Computed values

Within hybrid DFT (HSE06), Li2Sr2AsP in Pmc21 (remark: doubtful: it includes the strain energy of another functional's geometry) is found to have an energy of mixing from LiSrAs and LiSrP in the Pnma structure of 3.125 meV/atom.